We ran PBEsol on As substituting for Te (next to 4 Cd) in MgCd2SeTe2 (P3m1) (1 in 8) (remark: doubtful: the moment doesn't fit the electron count, so bands are partly filled on this k-mesh) and found that its cell spin magnetic moment is 0.542 Bohr magnetons and its maximum site-projected spin moment is 0.082 Bohr magnetons.
When a (100)-oriented monoclinic CoNbO4 surface (C2/m) (film 5.8 angstroms in thickness) is calculated with PBEsol+U, the ionization energy is 8.18 eV.